Calculated properties

GGA-PBEsol run on Hf₄GaGeC₂ (space group P-6m2) finished: atomic volume = 16 Å3/atom
HSE run on MgRuNiAl (space group F-43m), neutral magnesium-on-nickel antisite, pure-element reservoirs, 32-atom supercell (remark: doubtful: it includes the strain energy of another functional's geometry) finished: E_form = 1.1 eV